Computed values

Q: What does r²SCAN give for Si: the Si(001) surface with 2 F and 2 O added, structure 4f9a40?
A: The energy referenced to the starting point is -1.38 eV.

Task: estimate the PBEsol result for GaN: GaN with 3 F added and 1 Ga removed, in charge state +1, structure 7590cc.
Answer: energy referenced to the starting point 1.25 eV

Q: What does PBEsol give for HfO2: monoclinic HfO2 with 1 F, 1 La and 1 O added, and 1 Hf removed, in charge state −2, structure 161a0e?
A: The energy referenced to the starting point is 0.00 eV.

Task: estimate the PBEsol result for SiO2: α-quartz with 2 N, 1 P and 1 H added, and 1 O and 1 Si removed, in charge state +1, structure fe668b.
Answer: energy referenced to the starting point -2.94 eV